{"compound": "HfTi2Pt4Sb4", "space_group": "I-42m", "system": "(110) surface, ending in HfPt2Sb2 over Pt, from the bulk band edges", "method": "HSE06", "electron affinity [eV]": 3.50}
{"compound": "type-I clathrate Si", "space_group": "Pm-3n", "system": "(110) face, Si termination above Si and 2 Si, from the bulk band edges", "method": "HSE06", "electron affinity [eV]": 4.02, "measured": "Si (diamond, Fd-3m): electron affinity = 4.01 eV (300 K)"}
{"compound": "Rb2V3O8", "space_group": "P4bm", "system": "(100) surface, ending in O over Rb, from the bulk band edges", "method": "HSE06", "electron affinity [eV]": 3.10}
{"compound": "ZnPt(CN)4", "space_group": "P42/mcm", "system": "(100) face, half a plane of Zn termination above 2 N, from the bulk band edges", "method": "HSE06", "electron affinity [eV]": 3.02}
{"compound": "Sr2TaMoO6", "space_group": "I4/m", "system": "(110) face, Sr2O2 termination above O, from the bulk band edges", "method": "r2SCAN+U", "electron affinity [eV]": 0.52}
{"compound": "Rb2WO4", "space_group": "C2/m", "system": "(100) face, Rb termination above O, from the bulk band edges", "method": "r2SCAN", "electron affinity [eV]": -0.27}
{"compound": "ordered Sb2Se1.5S1.5", "space_group": "P21/m", "system": "(001) face, Se termination above Sb and S, from the bulk band edges", "method": "HSE06", "electron affinity [eV]": 4.07}
{"compound": "Sr2Ti6O13", "space_group": "C2/m", "system": "(100) face, O termination above Sr, from the bulk band edges", "method": "HSE06", "electron affinity [eV]": 3.19}
{"compound": "hexagonal La(OH)3", "system": "(11-20) face, 2 H termination above O and O, from the bulk band edges", "method": "r2SCAN", "electron affinity [eV]": 1.38}
{"compound": "CaBe2As2", "space_group": "P-3m1", "system": "(10-12) surface, ending in As over Be, from the bulk band edges", "method": "HSE06", "electron affinity [eV]": 3.26}
{"compound": "Cs2Zn(N3)4", "space_group": "Pca21", "system": "(100) face, half a plane of N termination above N, from the bulk band edges", "method": "HSE06", "electron affinity [eV]": 1.17}
{"compound": "51R-SiC", "space_group": "R3m", "system": "(01-12) face, half a plane of Si2C2 termination above Si2C2 and Si3C3, from the bulk band edges", "method": "HSE06", "electron affinity [eV]": 3.17, "measured": "SiC (phase not stated): electron affinity = 4 eV"}
{"compound": "Ag2CdGeTe3Se", "space_group": "Cm", "system": "(010) face, AgTe termination above AgTe, from the bulk band edges", "method": "r2SCAN+rVV10", "electron affinity [eV]": 5.19}
{"compound": "rock-salt YN", "space_group": "Fm-3m", "system": "(210) face, YN termination above YN, from the bulk band edges", "method": "r2SCAN", "electron affinity [eV]": 2.77}
{"compound": "ordered Sr0.2Ca0.8Se", "space_group": "C2/m", "system": "(31-2) face, SrCa4Se5 termination above SrCa4Se5, from the bulk band edges", "method": "r2SCAN+rVV10", "electron affinity [eV]": 2.42}
{"compound": "Eu3As2S8", "space_group": "R-3c", "system": "(0001) face, As termination above 3 S, from the bulk band edges", "method": "HSE06", "electron affinity [eV]": 4.30}